At the rev-vdW-DF2 level, the elementary step SiCl₂I* + * → SiCl₂* + I* on Mo₅Si₃(110) with Si termination (remark: the saddle is mainly another motion than the bond's breaking) shows a TS Si···I distance (bond cleavage) of 2.63 Å, a rigid-slab imaginary frequency at the first-order saddle point, given as a positive number of 13 cm-1, a total net Bader charge of the adsorbed species in the TS geometry of -0.36 e and a zero-point energy contribution to the forward activation barrier of 0.01 eV.

According to rev-vdW-DF2, the I-transfer step SiIN(C(CH₃)(NCH(CH₃)₂))(CH(CH₃)₂)* → SiN(C(CH₃)(NCH(CH₃)₂))(CH(CH₃)₂)* + I* on the Ni/Si-terminated NiSi(010) surface (axes b < a < c) has a TS Si···I distance (bond cleavage) of 3.08 Å, a rigid-slab imaginary frequency at the first-order saddle point, given as a positive number of 30 cm-1, a total net Bader charge of the adsorbed species in the TS geometry of -0.75 e and a zero-point energy contribution to the forward activation barrier of -0.02 eV.